Task: estimate the PET-OMat-S (machine-learned potential) result for La$_5$InSe$_4$ (I4/m).
Answer: isotropic shear modulus μ (Hill approximation) 26.69 GPa, VRH-averaged elastic modulus E 69.11 GPa, elastic stiffness constant C$_{11}$ 121.2 GPa, elastic stiffness constant C$_{12}$ 32.28 GPa, elastic stiffness constant C$_{13}$ 15.44 GPa and elastic stiffness constant C$_{33}$ 135.6 GPa